First-principles data

- Cu2AuNbTe4 (P-42m): r²SCAN+rVV10 shear modulus 23 GPa, Young's modulus 57 GPa
- ThVN₃ (R3c): DFT (r2SCAN) shear modulus 66 GPa, Young's modulus 175 GPa
- CsTlCdTe₃ (Cc): r²SCAN+rVV10 energy of formation -0.63 eV per atom
- MgAgP (F-43m), temperature: 300: hybrid DFT (HSE06) lattice thermal conductivity along c at 300 K by the Boltzmann equation in HSE06 3.10 W/(m K)
- Mg11HgAs8 (C2): hybrid DFT (HSE06) calculated least direct gap 1.66 eV
- hexagonal GeSb₄Te₇: r²SCAN+rVV10 net moment 0.00 μB per atom
- LiSiS (R-3m): r²SCAN+D4 bulk modulus 53 GPa
- In₇As₅S₃ (Cm): G0W0 from r²SCAN (with r²SCAN's spin-orbit coupling added) calculated least direct gap by G0W0 with spin-orbit coupling 1.00 eV, calculated excess of the least direct gap over the band gap by G0W0 with spin-orbit coupling 0.04 eV
- Cu3O4 (P4/m), temperature: 300: hybrid DFT (HSE06) (remark: without scattering by spins, k-mesh untested) lattice thermal conductivity in its best direction at 300 K by the Boltzmann equation in HSE06 137.21 W/(m K), mean lattice thermal conductivity with one isotope of each element at 300 K by the Boltzmann equation in HSE06 57.71 W/(m K), lattice thermal conductivity along a at 300 K by the Boltzmann equation in HSE06 15.62 W/(m K), lattice thermal conductivity along b at 300 K by the Boltzmann equation in HSE06 15.62 W/(m K), lattice thermal conductivity along c at 300 K by the Boltzmann equation in HSE06 137.21 W/(m K)
- IrAl₄ (Cmmm): DFT (r2SCAN) density 6.10 g/cm³, energy above competing phases 72 meV/atom, cohesive energy 4.83 eV/atom, states at Fermi level 0.23 per eV per atom
- NiSiO₃(0 1 0) surface (C2/c): r²SCAN+U surface energy 1.22 J/m²
- Ag2MgGeTe4 (I-4), (103) surface: r²SCAN+rVV10 surface energy 0.46 J/m²
- As₂Te₃ (Pnn2), temperature: 300, bands: hse06, carriers: holes, doping: 19: AMSET without the carriers' screening of phonons (r²SCAN's bands fitted to HSE06's, with spin-orbit coupling) share of polar phonons in the pure crystal's scattering of holes at 300 K 72 %, rate at which polar phonons scatter holes in the pure crystal at 300 K 26.1 per ps, conductivity with 10¹⁹ holes per cm³ at 300 K by AMSET 118 S/cm, Seebeck coefficient with 10¹⁹ holes per cm³ at 300 K by AMSET 300 μV/K
- Ca₂Se₇O₁₆ (P1): DFT (r2SCAN) density 3.54 g/cm³, energy above competing phases 47 meV/atom, cohesive energy 3.90 eV/atom
- Sc₂TiC₃(10-12) surface (P-3m1): DFT (r2SCAN) surface energy 0.81 J/m²
- InNbO₃ (Pm-3m): DFT (r2SCAN) density 6.44 g/cm³, cohesive energy 5.62 eV/atom, states at Fermi level 0.29 per eV per atom